| Formula | Symmetry | System | Theory | Remark | Result |
|---|---|---|---|---|---|
| Mg5BaP4 | No. 164 | - | DFT-HSE06 | - | average volume per atom 22.0 Å³ per atom |
| delafossite CoPdO2 | No. 166 | +1.6% (10-10) biaxial strain, out-of-plane dimension fixed | DFT (LDA) | - | DOS near E_F (about ±0.2 eV) 0.245 states/eV per atom; ⟨v_F⟩ 3.732 10⁵ m/s |
| CH4 | I-43m | at 0.5 GPa | rVV10 | doubtful: two programs disagree under rVV10 | average volume per atom 8.0 Å³ per atom |
| MoTi | No. 227 | - | DFT-r2SCAN | - | average volume per atom 15.9 Å³ per atom |